low-cristobalite SiO₂ (101) facet terminated by single silanols at 4.9/nm², C atom (in C2H4O; bonded to H, O and C, and to O of the surface) of reacted MeCHO (turned into C2H5O2 (with OH from the slab, on Si)), areal coverage of 0.61 per square nanometer; PBEsol ΔSCF on r2SCAN+rVV10 geometries (remark: not checked against measurements; other products may be lower); core-level C 1s binding-energy shift (relative to C bonded to H, O and C in gaseous MeCHO): -0.21 eV